amorphous InGaZnO4 of low density (5.24 g/cm³), Zn atom (bonded to 4 O; 3.42 Å from the defect) at interstitial H (charge +1; as a hydroxyl; nearest metals Zn at 2.4 Å, In at 2.6 Å, In at 2.9 Å, In at 3.1 Å and Ga at 3.2 Å)
functional: LAK on r²SCAN geometries
remark: such values missed their lab check; a learned potential made the glass; the sign means little, as η is near 1
⁶⁷Zn quadrupolar coupling constant C_Q: -13.8 MHz